Calculated properties

According to r²SCAN, the (100) surface plane of Ce1 Cu2 Si2 (I4/mmm, No. 139) (6.0 Å thick layer) has a DOS near E_F (about ±0.2 eV) of 1.392 states/eV per atom.
At the PBEsol level, neutral Al_Co in Al2 Co1 (P4/mmm, No. 123) (24-atom host supercell, Al-rich regime) shows an energy of formation of 1.34 eV.